Calculated properties

[r2SCAN meta-GGA] YZnAsO (#129), at 600 kelvin: phonon thermal conductivity along the a axis = 3.3 W/m·K, lattice thermal conductivity κl in the b direction = 3.3 W/m·K, κ_lat (c axis) = 1.4 W/m·K
[r2SCAN+SOC] BaZnS₂ (#62), electrons as charge carriers: (PF/τ)_max (300 K, abs(S) ≥ 100 μV/K) = 3.2 ×10¹⁰ W/(m K² s), (PF/τ)_max (600 K, abs(S) ≥ 100 μV/K) = 9.6 ×10¹⁰ W/(m K² s), (PF/τ)_max (900 K, abs(S) ≥ 100 μV/K) = 23 ×10¹⁰ W/(m K² s)
[r2SCAN+rVV10] InGaSeS2 (Cmc21), at 600 K: lattice thermal conductivity along the a axis within a single 100 nm grain = 2.3 W/m·K, phonon thermal conductivity in the b direction inside one 100 nm grain = 0.38 W/m·K, lattice thermal conductivity along the c axis within a single 100 nm grain = 1.9 W/m·K
[r2SCAN meta-GGA] CaP₂N₄ (#9): effective e33 along the optimum direction = 1.43 C/m², highest longitudinal piezoelectric charge constant d = 15.3 pC/N, maximum shear piezoelectric coefficient d = 27.1 pC/N, magnitude of the hydrostatic piezoelectric coefficient dh = 7.2 pC/N, max. longitudinal piezo voltage constant g = 141 mV m/N, maximum k_t² = 11.1 %
[r2SCAN meta-GGA] BaSr2F6 (I4/mmm): conduction-band Fröhlich electron–phonon coupling constant = 4.17, electron polaron stabilization energy = 203 meV, electron polaron effective mass = 1.6 m_e, average longitudinal optical (LO) phonon energy = 46 meV
[r2SCAN meta-GGA] Hf₃Zn₃N (#227), at 600 kelvin (remark: metallic, and in good metals electrons carry most of the heat; the lattice part leaves out scattering by electrons, so may be too high): κ_lat = 2.3 W/m·K, κL (isotopically pure) = 2.4 W/m·K, κph with boundary scattering for 100 nm grains = 1.9 W/m·K, phonon thermal diffusivity = 0.88 mm²/s, ρc_v = 2.66 MJ/(m³ K), heat-capacity-weighted anharmonic linewidth-to-frequency ratio in percent = 1.8
[r2SCAN+U] Y₃FeO₆ (#36): average frequency weighted by the Y partial VDOS = 192 cm-1, average frequency weighted by the Fe partial VDOS = 277 cm-1, average frequency weighted by the O partial VDOS = 414 cm-1
[r2SCAN+U] UMoO₅ (#54), at 300 kelvin: 100 × F_cubic/F_harmonic at classical thermal displacements = 14, percentage of the inverse lifetime of heat-carrying phonons due to four-phonon collisions = 8, percentage of lattice thermal conductivity from wave-like tunnelling = 7